First-principles data

Compound  Space group  Functional  Remark  Energy of mixing from GeSi2N4 and SnSi2N4 in the P21/m structure [meV/atom]
GeN8Si4Sn  Pm  DFT-HSE06  doubtful: it includes the strain energy of another functional's geometry  22.97